- TaMoS₂Se₂ [#10], atomically thin sheet, 1 ML: rVV10 cleavage energy 0.5 J/m^2
- C3NH5Br [P-1], sheet, 1 layer: HSE06+D3 cleavage energy 0.2 J/m^2
- CdCl2 [R-3m], sheet, 3 layers: r2SCAN+D3(BJ) cleavage energy 0.2 J/m^2
- Sb₂SeTe₂ [#2], atomically thin sheet, 1 ML: HSE06+D3 cleavage energy 0.3 J/m^2